{"formula": "tetragonal AlN2Y", "sg": "#123", "xc": "LAK", "volume per atom [Å3/atom]": 12.3}
{"formula": "tetragonal LiO2Ti", "sg": "#123", "xc": "CHGNet 0.3.0 (machine-learned potential)", "volume per atom [Å3/atom]": 8.8}